Calculated properties

At the r2SCAN level, the (100) surface of Ba2Ca3O9 (C2) shows a surface energy of 0.56 J/m2. According to r²SCAN, against HSE06's band edges, the hydrogen interstitial in NbAlO3 (P-62m) has a formation energy of interstitial H⁺ at the valence-band top of 0.99 eV. According to the study of a defect (r²SCAN, against HSE06's band edges), interstitial H in Ba2Sr2SnTe5 (C2) has a defect's formation energy in mid-gap, under the growth that favours it of 1.53 eV. At the r2SCAN level, Tl2Sc6Sb3Te6 (P63/mcm) shows a shear modulus of 18 GPa and a Young's modulus of 46 GPa. According to r2SCAN, the (110) surface of PdF2 (Pa-3) has an ionization energy of 6.04 eV. According to HSE06, HgBaKS2F (Pmmn) has a calculated band gap of 2.18 eV. According to r2SCAN, MgRbBO3 (P2_1/c) has an energy of formation of -2.60 eV/atom. According to r2SCAN, Ba3Au(PF6)8 (Fmm2) (remark: the magnetic order is undecided) has a largest atomic moment of 0.61 μB, a magnetisation of 0.01 T and a lead of parallel spins over the best other order of 0.0 meV per magnetic atom.